[r2SCAN meta-GGA] Ca2La5Si2 (Cmce): volume = 35.6 Å³ per atom